BaAg₂TiSe₄ (No. 13) by GGA-PBEsol → volume per atom 28.4 Å³/atom
GaAlN2 (P3m1) by r²SCAN → volume per atom 10.9 Å³/atom
CaMgRhH5 (Imm2) by r²SCAN → volume per atom 10.3 Å³/atom
AgGaCl4 (P-42c) by r²SCAN → volume per atom 29.9 Å³/atom
NaRh6Ge4 (P-6m2) by GGA-PBEsol → volume per atom 15.1 Å³/atom
B₅PSe₂S₂ (No. 156) by r²SCAN+rVV10 → volume per atom 14.3 Å³/atom
KCoP (No. 129) by r²SCAN → volume per atom 24.6 Å³/atom
RbCu₂H₃ (No. 63) by r²SCAN → volume per atom 15.7 Å³/atom